| Compound | Space group | Case | Theory | Remark | Result |
|---|---|---|---|---|---|
| tetragonal MoPd6Al | P4/mmm | tungsten substitutional on molybdenum, 1-in-4 replacement | r²SCAN | - | electronic density of states near the Fermi level (within about 0.4 eV) 0.499 states/eV per atom; spin polarisation near the Fermi level 37.23 %; net μ_spin per cell 4.572 μ_B; maximum local spin moment 1.268 μ_B |
| trigonal ZnC | P-3m1 | neutral carbon monovacancy, simulation box of 36 atoms | HISS | doubtful | electronic density of states near the Fermi level (within about 0.4 eV) 0.165 states/eV per atom |
| trigonal TaWSe3Te | P3m1 | bismuth substitutional on tantalum (next to 3 Se and 3 Te), 1-in-8 replacement | r2SCAN+SOC | doubtful: the cells may differ in a second way, such as a distortion that only some of them made, so their differences needn't come from the stated change | electronic density of states near the Fermi level (within about 0.4 eV) 0.310 states/eV per atom |
| orthorhombic Ti2Cr2GaS8 | Imm2 | neutral titanium monovacancy, simulation box of 26 atoms | r²SCAN | doubtful: the average over energy may be far from the value at the Fermi level itself, and can even change the other way | electronic density of states near the Fermi level (within about 0.4 eV) 0.126 states/eV per atom; spin polarisation near the Fermi level 62.21 % |
| tetragonal BaAuAl2Ge | I4mm | neutral barium monovacancy, simulation box of 25 atoms | MVS | - | electronic density of states near the Fermi level (within about 0.4 eV) 0.293 states/eV per atom |
| La3Fe2Cu2Si4 | Immm | neutral Cu-on-La antisite (15-fold site), 33-atom cell | GAM | - | electronic density of states near the Fermi level (within about 0.4 eV) 0.727 states/eV per atom |
| cubic V (vanadium) | Pm-3n | neutral oxygen in an interstitial position, simulation box of 32 atoms | r²SCAN | - | electronic density of states near the Fermi level (within about 0.4 eV) 1.089 states/eV per atom |
| tetragonal ZrIr2Pd | P4/mmm | neutral palladium monovacancy, simulation box of 32 atoms | r2SCAN+SOC | - | electronic density of states near the Fermi level (within about 0.4 eV) 0.706 states/eV per atom |
| CoCu7 | P21/m | - | HSEsol | - | electronic density of states near the Fermi level (within about 0.4 eV) 0.224 states/eV per atom; spin polarisation near the Fermi level -6.34 %; maximum local spin moment 2.162 μ_B |
| tetragonal YMnRuC2 | I-4m2 | neutral ruthenium monovacancy, simulation box of 25 atoms | HSE12 | - | electronic density of states near the Fermi level (within about 0.4 eV) 0.287 states/eV per atom; spin polarisation near the Fermi level -14.02 %; maximum local spin moment 2.805 μ_B |
| spinel Mg2VO4 | - | niobium substitutional on magnesium, 1-in-8 replacement | HISS | - | electronic density of states near the Fermi level (within about 0.4 eV) 0.089 states/eV per atom; spin polarisation near the Fermi level 100 %; net μ_spin per cell 7 μ_B; maximum local spin moment 1.580 μ_B |
| rhombohedral La6Rh2CoAu | R3 | platinum substitutional on rhodium (next to 1 Au and 6 La), 1-in-8 replacement | HSE | - | electronic density of states near the Fermi level (within about 0.4 eV) 0.702 states/eV per atom |
| orthorhombic Sc2HfPd3Ge3 | Amm2 | neutral germanium on the scandium site, simulation box of 36 atoms | vdW-DF3-opt2 | - | electronic density of states near the Fermi level (within about 0.4 eV) 0.509 states/eV per atom |
| 2H-NbS2 | P63/mmc | Re substituting for Nb, 25% Re | optB88-vdW | - | electronic density of states near the Fermi level (within about 0.4 eV) 0.643 states/eV per atom |
| Ca2Rh2As | P-1 | P substituting for As, 1 in 6 | WC | - | electronic density of states near the Fermi level (within about 0.4 eV) 0.366 states/eV per atom |
| hexagonal Y6Cu6Te2Se | P-62m | - | DFT-LDA | - | electronic density of states near the Fermi level (within about 0.4 eV) 0.642 states/eV per atom |
| rhombohedral Y5Zr3N8 | R-3m | tantalum substitutional on zirconium, 1-in-6 replacement | GGA-PBEsol | - | electronic density of states near the Fermi level (within about 0.4 eV) 0.225 states/eV per atom |
| tetragonal BaTiP2 | P4/nmm | - | r²SCAN | - | electronic density of states near the Fermi level (within about 0.4 eV) 0.126 states/eV per atom |
| VIr3 | Pm-3m | Zr substituting for V, 12.5% Zr | GGA-PBEsol | - | electronic density of states near the Fermi level (within about 0.4 eV) 0.609 states/eV per atom |
| tetragonal Hf2Ge | I4/mcm | - | WC | - | electronic density of states near the Fermi level (within about 0.4 eV) 0.489 states/eV per atom |
| tetragonal Ca2Pt3PdGe4 | P-4m2 | neutral germanium monovacancy (site 1 of 3), simulation box of 30 atoms | AM05 | - | electronic density of states near the Fermi level (within about 0.4 eV) 0.517 states/eV per atom |
| tetragonal MgLaCoAl2 | P4/mmm | neutral aluminum monovacancy, simulation box of 30 atoms | HSE12s | - | electronic density of states near the Fermi level (within about 0.4 eV) 0.388 states/eV per atom |
| orthorhombic WAlO4 | Cmmm | - | DFT-LDA | - | electronic density of states near the Fermi level (within about 0.4 eV) 0.203 states/eV per atom |
| tetragonal Ca2AlO4 | I4/mmm | neutral calcium self-interstitial, simulation box of 35 atoms | optB86b-vdW | - | electronic density of states near the Fermi level (within about 0.4 eV) 0.631 states/eV per atom |